Cs2Nd2(SeO3)(TeO3)I4 (Pm), temperature: 300; r2SCAN; largest eigenvalue of κ_lat (r2SCAN, phonon BTE, T = 300 K): 0.46 W/mK; Tr(κ_L)/3 of the isotopically pure material at 300 K (BTE, r2SCAN functional): 0.37 W/mK; Γ_4ph/Γ_total of heat-carrying phonons at 300 K (r2SCAN, BTE): 29.0 %; κ-weighted median phonon MFP (r2SCAN, BTE, 300 K): 1.8 nm; κ_lat along the a axis at 300 K from the phonon Boltzmann equation in r2SCAN: 0.46 W/mK; κ_ph(300 K) parallel to b from the Peierls–Boltzmann equation at the r²SCAN level: 0.43 W/mK
AgS (F-43m); r2SCAN; root-mean-square band velocity at E_F: 5.03 10⁵ m/s; a-axis plasma frequency: 5.26 eV; ω_p,b: 5.26 eV; c-axis plasma frequency: 5.26 eV
Al2N4OSiW (P3m1); r2SCAN; compression modulus: 120 GPa
zinc-blende AlP (F-43m); r2SCAN+rVV10; compression modulus: 92 GPa; vs lab value: bulk modulus = 95 GPa
ReAlSi (P4/nmm); r2SCAN; magnetic moment: 0.0 μB/atom
(100) NaSSbSe surface (Cc); r2SCAN+rVV10; E_surf: 0.2 J/m2
Pa2AlGe5 (P4/mmm); HSE06, intrinsic part, bands filled at 300 K; spin Hall conductivity (HSE06): -558 ħ/e S/cm; σ_SH (HSE06, spin ∥ spin current): 93 ħ/e S/cm
Ca2LuTaN4 (P2/c), (10-1) surface; r2SCAN; E_surf: 1.0 J/m2
LuNdO6Sc2 (Pmn21); r2SCAN (remark: 4f levels left out); calculated smallest direct gap: 5.07 eV
Be2PdRh (Fm-3m); PBEsol; magnetic moment: 0.0 μB/atom
(111) L12 AlCu3 surface; r2SCAN; electron work function: 4.9 eV
CrNbO4 (Pbcn); r2SCAN+U; mean atomic volume: 11 Å^3/atom